{"compound": "CaIn2P2", "space_group": "P63/mmc", "system": "temperature: 600, carriers: electrons, doping: 19", "method": "phonons at Γ and the response to a field (r²SCAN+rVV10)", "static dielectric constant used in AMSET": 16.6, "effective polar optical phonon energy [meV]": 40}